DFT results

With HSE06 on r²SCAN geometries, we obtain for an O atom (bonded to 2 Ga and 2 Zn; 3.49 Å from the defect) at interstitial H (charge -1; as a hydroxyl; nearest metals Zn at 2.5 Å, Zn at 2.6 Å, Zn at 2.6 Å, Ga at 2.7 Å and In at 2.7 Å) in non-crystalline In–Ga–Zn oxide with [In]:[Ga]:[Zn] = 2:1:3 (remark: such values missed their lab check; a learned potential made the glass; it may ionize in a larger cell; metals trap two of the electrons, and in HSE06 such forms are almost never as stable as charge +1) a quadrupole coupling C_Q of ¹⁷O of -1.29 MHz.